First-principles data

Q: What does HSE12s give for In4P3As (R-3m)?
A: The V/N is 21.1 Å3/atom.

Q: What does HSE06 give for Ga4In3P6As (R3m) (-1.5% biaxial strain in the (0001) plane)?
A: The V/N is 22.5 Å3/atom.

Task: estimate the HSE06+D3(BJ) result for AuAgS2 (C2/m) (remark: doubtful).
Answer: calculated smallest valence-to-conduction band gap at the same k-point 1.697 eV

Q: What does PBEsol give for GaLa2Si3 (C2)?
A: The V/N is 21.3 Å3/atom.